Compound & System & Functional & Remark & Adsorption free energy in the harmonic approximation at 200 °C and 10 Pa [eV] & Adsorption free energy in the harmonic approximation at 300 °C and 10 Pa [eV] & Adsorption free energy in the harmonic approximation at 400 °C and 10 Pa [eV] \\
\hline
C2H2 adsorbed on Mo(111) & - & RPBE//rev-vdW-DF2 & the same calculation in rev-vdW-DF2 missed its lab check on binding energies & -1.40 & -1.14 & -0.88 \\
TaCl3* on Al-terminated Al3Ta(110) & - & optB88-vdW//rev-vdW-DF2 & the same calculation in rev-vdW-DF2 missed its lab check on binding energies & -2.60 & -2.34 & -2.08 \\
cyclo-C(CHCH3)CHCHCHCH adsorption structure on CoAl(110) with Al/Co surface termination & - & optB88-vdW//rev-vdW-DF2 & the same calculation in rev-vdW-DF2 missed its lab check on binding energies & -0.81 & -0.52 & -0.23 \\
HCN on Cu(111) & - & r2SCAN+rVV10//rev-vdW-DF2 & the same calculation in rev-vdW-DF2 missed its lab check on binding energies & 0.53 & 0.74 & 0.95 \\
AlH3 adsorbed on Al/Sc-terminated Al3Sc(111) & - & rev-vdW-DF2 & this method missed its lab check on binding energies; some starts fell apart, so it may be short-lived & -0.76 & -0.52 & -0.29 \\
MoF6 on a tetragonal MoSi2(110) surface terminated by both Mo and Si atoms & - & RPBE//rev-vdW-DF2 & the same calculation in rev-vdW-DF2 missed its lab check on binding energies & 0.01 & 0.24 & 0.46 \\
C2H2 adsorbed on Al-terminated Al3Ti(110) & - & r2SCAN+rVV10//rev-vdW-DF2 & the same calculation in rev-vdW-DF2 missed its lab check on binding energies & -1.16 & -0.90 & -0.65 \\
Ru(acac)2(CO)2 adsorbed on Ru/Si-terminated CsCl-type RuSi(110) & acac: acetylacetonate & rev-vdW-DF2 & this method missed its lab check on binding energies & 0.66 & 1.00 & 1.34 \\